Computed values

zinc oxide, substitutional Zr on the Zn site (ZrZn), charge +2, no free-carrier scattering, 1e20 defects/cm³ by PBEsol (partly with r2SCAN force constants) + T-matrix and Boltzmann transport (remark: the same calculation in r2SCAN missed its lab check on dopants that give free carriers; the defect's scattering is probably a little low; the change in the bonds probably reaches beyond the atoms calculated; the longest shear waves are probably too slow) => mean phonon-defect scattering rate from the force-constant change alone (0.5 THz) 0.55 ns⁻¹, mean phonon-defect scattering rate from the force-constant change alone (1 THz) 7.1 ns⁻¹
aluminum nitride, substitutional K on the Al site (KAl), charge -2, no free-carrier scattering, 1e20 defects/cm³ by HSE06 (partly with r2SCAN force constants) + T-matrix and Boltzmann transport (remark: the same calculation in r2SCAN missed its lab check on dopants that give free carriers; the defect's scattering is probably a little low) => mean phonon-defect scattering rate from the force-constant change alone (2 THz) 1.8 ns⁻¹, mean phonon-defect scattering rate from the force-constant change alone (3 THz) 17 ns⁻¹, mean phonon-defect scattering rate from the force-constant change alone (4 THz) 230 ns⁻¹, mean phonon-defect scattering rate from the force-constant change alone (6 THz) 160 ns⁻¹, mean phonon-defect scattering rate from the force-constant change alone (8 THz) 120 ns⁻¹, mean phonon-defect scattering rate from the force-constant change alone (12 THz) 110 ns⁻¹